Calculated properties

With PBE+D3(BJ), we obtain for klockmannite copper monoselenide (relaxed from P63/mmc) a mean density of states in a window of roughly ±0.4 eV centred on E_F of 0.340 states/eV per atom.
With GGA-PBE, we obtain for Pt6ZnMgO8 [Pm-3, No. 200] (remark: doubtful) a mean density of states in a window of roughly ±0.4 eV centred on E_F of 0.313 states/eV per atom.
Calculations on ReMo3S8 [Pmm2, No. 25] (under biaxial strain of -3% in the (010) plane, other dimensions fixed) with rev-vdW-DF2 yield a mean density of states in a window of roughly ±0.4 eV centred on E_F of 0.226 states/eV per atom, a strain-induced change in total energy of 25.62 meV per atom and an average in-plane normal stress (+ tensile, − compressive) of -8.041 GPa.
With GGA-PBE, we obtain for C14 Zn2Ti a mean density of states in a window of roughly ±0.4 eV centred on E_F of 0.675 states/eV per atom, a spin polarization near the Fermi level of -12.45 % and a maximum spin magnetic moment on a single atom of 0.749 Bohr magnetons.